DFT results

clean Si(100)-p(2×2) surface with asymmetric dimers, surface Si atom (bonded to 3 Si, and to F of the adsorbate; 0.6 Å below the adsorbate-free surface's top heavy atom) beside intact adsorbed CH3F, surface concentration Γ = 0.85 nm⁻² by r2SCAN+rVV10 => min. Si-Si bond distance 2.35 Å, longest Si-Si bond distance 2.38 Å, surface–adsorbate Si–F bond length 2.03 Å